Computed values

- monoclinic La2PtCuAu (space group P2_1/m, No. 11): r2SCAN R(450 nm) 45 %, R(550 nm) 47 %, R(633 nm) 52 %, R(650 nm) 53 %
- tetragonal Sr2Al7Ge (space group P4mm, No. 99): r2SCAN R(450 nm) 60 %, R(550 nm) 61 %, R(633 nm) 57 %, R(650 nm) 57 %
- hexagonal Y3PtGa3Ge2 (space group P-62m, No. 189): r2SCAN R(450 nm) 58 %, R(550 nm) 50 %, R(633 nm) 52 %, R(650 nm) 52 %
- ZrTiAs2 (space group P-6m2): r2SCAN R(450 nm) 42 %, R(550 nm) 44 %, R(633 nm) 48 %, R(650 nm) 50 %
- hexagonal PtZn5 (space group P-62m, No. 189): r2SCAN R(450 nm) 59 %, R(550 nm) 53 %, R(633 nm) 61 %, R(650 nm) 66 %
- orthorhombic Sr2RhCuAl4 (space group Amm2, No. 38): r2SCAN R(450 nm) 43 %, R(550 nm) 41 %, R(633 nm) 57 %, R(650 nm) 59 %
- orthorhombic Th2Zn2In (space group Cmmm, No. 65): r2SCAN R(450 nm) 67 %, R(550 nm) 68 %, R(633 nm) 68 %, R(650 nm) 68 %
- hexagonal BaNi3Sn2 (space group P6_3/mmc, No. 194): r2SCAN R(450 nm) 37 %, R(550 nm) 43 %, R(633 nm) 46 %, R(650 nm) 47 %
- orthorhombic Rh6Ga5 (space group Immm, No. 71): r2SCAN R(450 nm) 45 %, R(550 nm) 47 %, R(633 nm) 51 %, R(650 nm) 51 %
- orthorhombic NbPdCu2 (space group Pmmn, No. 59): r2SCAN R(450 nm) 53 %, R(550 nm) 55 %, R(633 nm) 57 %, R(650 nm) 57 %
- tetragonal La5Ru2Pt (space group I4/mcm, No. 140): r2SCAN R(450 nm) 55 %, R(550 nm) 59 %, R(633 nm) 61 %, R(650 nm) 61 %
- tetragonal In2CrCl4 (space group I4/mmm, No. 139): r2SCAN+U+rVV10 R(450 nm) 15 %, R(550 nm) 15 %, R(633 nm) 12 %, R(650 nm) 12 %
- orthorhombic Ca3CuAu6Ge4 (space group Imm2, No. 44): r2SCAN R(450 nm) 53 %, R(550 nm) 51 %, R(633 nm) 54 %, R(650 nm) 54 %
- tetragonal V5Cr3 (space group P4/mmm, No. 123): r2SCAN R(450 nm) 56 %, R(550 nm) 58 %, R(633 nm) 56 %, R(650 nm) 56 %
- HfPdPtAu (space group I-4m2): r2SCAN R(450 nm) 51 %, R(550 nm) 49 %, R(633 nm) 55 %, R(650 nm) 54 %
- tetragonal BiGe5Te4 (space group I4/mmm, No. 139): r2SCAN+rVV10 R(450 nm) 84 %, R(550 nm) 82 %, R(633 nm) 83 %, R(650 nm) 83 %